{"formula": "calcium manganese iodide CaMn2I6", "sg": "#162", "xc": "r²SCAN+U+rVV10", "shear modulus μ [GPa]": 9.0, "tensile modulus [GPa]": 22.9, "transverse contraction ratio": 0.27, "density [g/cm³]": 4.65, "inverse volume compressibility [GPa]": 15.6, "universal anisotropic index": 2.0}
{"formula": "KAsO3 (potassium metaarsenate)", "sg": "#2", "xc": "r²SCAN", "shear modulus μ [GPa]": 10.3, "tensile modulus [GPa]": 27.0, "transverse contraction ratio": 0.31, "density [g/cm³]": 3.06, "inverse volume compressibility [GPa]": 22.6, "universal anisotropic index": 3.0}
{"formula": "YPdPt2Ga2 intermetallic", "sg": "#164", "xc": "r²SCAN", "shear modulus μ [GPa]": 49.6, "tensile modulus [GPa]": 133, "transverse contraction ratio": 0.34, "density [g/cm³]": 11.5, "inverse volume compressibility [GPa]": 127, "universal anisotropic index": 0.87}
{"formula": "gold aluminum chromium sulfide AuAlCr4S8", "sg": "#216", "xc": "r²SCAN", "shear modulus μ [GPa]": 40.1, "tensile modulus [GPa]": 106, "transverse contraction ratio": 0.32, "density [g/cm³]": 4.49, "inverse volume compressibility [GPa]": 97.3, "universal anisotropic index": 0.08}
{"formula": "Y4AgZnAl2 intermetallic", "sg": "#166", "xc": "r²SCAN", "shear modulus μ [GPa]": 40.1, "tensile modulus [GPa]": 100, "transverse contraction ratio": 0.25, "density [g/cm³]": 5.12, "inverse volume compressibility [GPa]": 67.5, "universal anisotropic index": 0.73}
{"formula": "La2Ni4GeP3", "sg": "#115", "xc": "r²SCAN", "shear modulus μ [GPa]": 70.9, "tensile modulus [GPa]": 181, "transverse contraction ratio": 0.28, "density [g/cm³]": 7.16, "inverse volume compressibility [GPa]": 136, "universal anisotropic index": 0.33}
{"formula": "La4CoCu intermetallic", "sg": "#11", "xc": "r²SCAN", "shear modulus μ [GPa]": 13.0, "tensile modulus [GPa]": 34.5, "transverse contraction ratio": 0.33, "density [g/cm³]": 6.55, "inverse volume compressibility [GPa]": 31.4, "universal anisotropic index": 0.51}
{"formula": "PtF5 (platinum pentafluoride)", "sg": "#15", "xc": "r²SCAN+rVV10", "shear modulus μ [GPa]": 17.4, "tensile modulus [GPa]": 43.4, "transverse contraction ratio": 0.25, "density [g/cm³]": 6.44, "inverse volume compressibility [GPa]": 24.0, "universal anisotropic index": 2.1}